Simulation summary

LiB3N (P21/c)
functional: r2SCAN
magnetic moment: 0.00 μB/atom

Bi1 F24 P7 Pt2 (R3m, rhombohedral)
functional: HSE06+D3
magnetic moment: 0.00 μB/atom